{"compound": "gaseous BCpCl2", "system": "name: dichloro(cyclopentadienyl)borane", "method": "ωB97M-V without VV10//ωB97X-D3(BJ)", "dipole moment μ [D]": 1.32}
{"compound": "NiSi2 (nickel disilicide)", "space_group": "Fm-3m", "system": "off-center Cl on Ni's site", "method": "PBEsol + defect scattering theory", "remark": "not checked against measurements; the real crystal may never be dilute in its defects", "specific residual resistivity (dilute limit) [μΩ cm per at.%]": 36.4}
{"compound": "Be-alloyed rock-salt MgO containing 2 Be in place of Mg per 16 formula units", "system": "(001) thin film with +2% in-plane biaxial strain, single quasirandom configuration, P1 space group", "method": "DFT (PBEsol)", "remark": "not checked against measurements", "strain energy with respect to the stress-free structure [meV per formula unit]": 10.7, "average in-plane stress (tensile positive) [GPa]": 4.5}
{"compound": "cubic gallium(III) arsenide", "system": "boron interstitial, defect charge +1, concentration 1e20 cm⁻³, carrier-phonon scattering not included", "method": "r²SCAN + T-matrix and Boltzmann transport", "remark": "this method missed its lab check on dopants that give free carriers; the defect's scattering is probably a little low", "average inverse relaxation time for phonon-defect scattering at 0.5 THz (force-constant change ΔK only) [ns⁻¹]": 0.045, "average inverse relaxation time for phonon-defect scattering at 1 THz (force-constant change ΔK only) [ns⁻¹]": 1.3, "average inverse relaxation time for phonon-defect scattering at 1.5 THz (force-constant change ΔK only) [ns⁻¹]": 35, "average inverse relaxation time for phonon-defect scattering at 2 THz (force-constant change ΔK only) [ns⁻¹]": 78, "average inverse relaxation time for phonon-defect scattering at 3 THz (force-constant change ΔK only) [ns⁻¹]": 62, "average inverse relaxation time for phonon-defect scattering at 4 THz (force-constant change ΔK only) [ns⁻¹]": 77}
{"compound": "a-As2Se3", "system": "reaction As-Se + H2O → As-OH + H-Se of one molecule with one As-Se bond, at one 2.4 Å bond picked as typical, with the attacked As bonded to 3 Se, and the leaving Se to 1 Se and 1 As at an angle of 97° to the bond", "method": "transition-state theory on r²SCAN+rVV10", "remark": "not checked against measurements; a learned potential made the glass; no tunnelling or back reaction", "log10 prefactor (s⁻¹, incl. ZPE term, 25 °C)": 14.0, "log10 of the rate constant in s⁻¹ from the pre-reaction complex at 400 °C": -0.4, "log10 of the reaction rate per bond in s⁻¹ at 400 °C, in equilibrium with the gas at 1 bar": -3.5, "log10 prefactor (s⁻¹, incl. ZPE term, 400 °C)": 12.7, "log10 of the rate constant in s⁻¹ from the pre-reaction complex at 900 °C": 4.7, "log10 of the reaction rate per bond in s⁻¹ at 900 °C, in equilibrium with the gas at 1 bar": 0.4}
{"compound": "the gas-phase reaction Ba(thd)2 → Ba(thd) + thd", "system": "thd: 2,2,6,6-tetramethyl-3,5-heptanedionato", "method": "a collision-limit estimate on ωB97M(2)//PBE0-D3(BJ)", "remark": "not checked against measurements", "log10 k∞ (s⁻¹), upper bound, 200 °C": -31.6, "log10 k∞ (s⁻¹), upper bound, 300 °C": -22.4, "log10 k∞ (s⁻¹), upper bound, 400 °C": -15.9}
{"compound": "low-density amorphous InGaZnO4 (5.24 g/cm³)", "system": "O atom (bonded to 1 In, 1 Ga and 1 Zn; 3.15 Å from the defect) at an O vacancy (charge 0; the missing O was bonded to 1 In, 1 Ga and 1 Zn; nearest metals Zn at 1.6 Å, Ga at 1.8 Å, In at 2.5 Å, Zn at 2.6 Å and In at 3.1 Å)", "method": "r2SCAN meta-GGA", "remark": "not checked against measurements; a learned potential made the glass; with the core hole its sign may differ", "initial-state chemical shift of the O 1s binding energy from its mean in the defect-free film [eV]": -0.07, "initial-state chemical shift of the O 1s XPS binding energy from the same atom's defect-free value [eV]": -0.38}
{"compound": "(101) surface of α-cristobalite SiO2 with a single-silanol density of 4.9 nm⁻²", "system": "Cl atom (bonded to Si; accepting an H bond from O; one of 2 alike) of intact adsorbed SiCl2, surface coverage 0.61 nm⁻²", "method": "r²SCAN ΔSCF on r²SCAN+rVV10 geometries", "remark": "not checked against measurements; at best metastable, as a reacted form is lower", "Cl 2p3/2 core-electron binding energy shift (ΔCEBE) relative to Cl bound to Si in an isolated SiCl2 molecule [eV]": -1.42, "Cl 2p3/2 XPS shift due to initial-state effects, relative to Si-bound Cl in SiCl2 vapor [eV]": -0.64, "screening contribution to the Cl 2p3/2 binding energy shift with respect to Cl bound to Si in gaseous SiCl2 [eV]": -0.78}